| Crystal | Symmetry | System | Functional | Remark | Result |
|---|---|---|---|---|---|
| LaRh2Si2N | I4/mmm | - | PBEsol | - | density of states within about 0.2 eV of the Fermi level 0.378 states/eV per atom; shear modulus (Hill average) 78.79 GPa; Young's modulus (Hill average) 206.2 GPa; elastic constant C11 251.0 GPa; elastic constant C12 144.1 GPa; elastic constant C13 121.0 GPa |
| NbIrCo2 | P4/mmm | +0.8% (110) biaxial strain | PBEsol | - | density of states within about 0.2 eV of the Fermi level 0.808 states/eV per atom; mean Fermi velocity 3.242 10⁵ m/s; Drude plasma energy (mean over directions) 4.675 eV; resistivity times mean free path, ρλ (mean over directions) 9.770 10⁻¹⁶ Ω m²; energy relative to the unstrained cell 2.868 meV/atom; mean in-plane stress, positive in tension 4.502 GPa |
| Zr3Co | Cmcm | +0.75% shear strain between [010] and [001] | LDA | - | density of states within about 0.2 eV of the Fermi level 1.229 states/eV per atom |
| Ti3Co2Cu | P-3m1 | - | PBEsol | - | density of states within about 0.2 eV of the Fermi level 1.052 states/eV per atom; spin polarisation near the Fermi level 18.76 %; shear modulus (Hill average) 47.72 GPa; Young's modulus (Hill average) 131.1 GPa; elastic constant C11 244.9 GPa; elastic constant C12 143.5 GPa |
| Ag2HgSiSe3Te | Cm | +0.75% biaxial strain in the (001) plane | optB86b-vdW | - | density of states within about 0.2 eV of the Fermi level 0.070 states/eV per atom |
| AgGaSSe | R3m | - | vdW-DF-cx | - | density of states within about 0.2 eV of the Fermi level 0.492 states/eV per atom |
| La2Rh3Ge | R-3m | -3% (0001) biaxial strain | HSE06 | - | density of states within about 0.2 eV of the Fermi level 0.421 states/eV per atom; energy relative to the unstrained cell 21.58 meV/atom; mean in-plane stress, positive in tension -6.566 GPa |
| lanthanum nickel borocarbide | I4/mmm | - | HSE06 | - | density of states within about 0.2 eV of the Fermi level 0.244 states/eV per atom |
| InAl2PSb2 | P3m1 | - | WC | - | density of states within about 0.2 eV of the Fermi level 0.043 states/eV per atom |
| NbPd4 | I4/m | -1% biaxial strain in the (001) plane | AM05 | - | density of states within about 0.2 eV of the Fermi level 0.786 states/eV per atom; energy relative to the unstrained cell 2.178 meV/atom; mean in-plane stress, positive in tension -2.334 GPa |
| Zr2RuZn2 | I4/mmm | - | r2SCAN+D3(BJ) | - | density of states within about 0.2 eV of the Fermi level 0.662 states/eV per atom |
| Ca2Cu2Sn | Cmmm | - | r²SCAN | doubtful: it relaxed to a cell whose proportions differ from the given one's by over 8% | density of states within about 0.2 eV of the Fermi level 0.398 states/eV per atom |
| B2 NiMn | Pm-3m | +4.5% [001] uniaxial strain | LDA | - | density of states within about 0.2 eV of the Fermi level 0.811 states/eV per atom; mean Fermi velocity 3.223 10⁵ m/s; spin polarisation near the Fermi level -53.20 %; largest spin moment on one atom 3.354 μB |
| CuZn3 | I4/mmm | - | N12 | - | density of states within about 0.2 eV of the Fermi level 0.264 states/eV per atom; mean Fermi velocity 10.86 10⁵ m/s |
| HfVInC | P-3m1 | fixed TiVInC cell | HSE06 | - | density of states within about 0.2 eV of the Fermi level 0.454 states/eV per atom |
| V2S3Te | P3m1 | - | rSCAN | - | density of states within about 0.2 eV of the Fermi level 0.520 states/eV per atom; spin polarisation near the Fermi level 83.34 %; largest spin moment on one atom 1.402 μB |